DFT results

According to a collision-limit estimate on ωB97M(2)//PBE0-D3(BJ), the gas-phase reaction VCl3(OH) → VCl3 + OH (remark: not checked against measurements) has a log10 of an upper bound on the high-pressure rate constant in s⁻¹ (200 °C) of -23.2, a log10 of an upper bound on the high-pressure rate constant in s⁻¹ (300 °C) of -16.1 and a log10 of an upper bound on the high-pressure rate constant in s⁻¹ (400 °C) of -11.2.